Computed values

MgSiO3 [C2/m] (-3% biaxial strain in the (100) plane) was studied in MACE-MPA-0 (machine-learned potential), where its lowest q = 0 optical phonon frequency ν_opt (minus sign if imaginary) equals 110.6 cm⁻¹.
rutile SnO2 [P42/mnm, #136] ((001) in-plane biaxial strain of +2%) was studied in SevenNet-l3i5 (machine-learned potential), where its lowest q = 0 optical phonon frequency ν_opt (minus sign if imaginary) equals 127.5 cm⁻¹.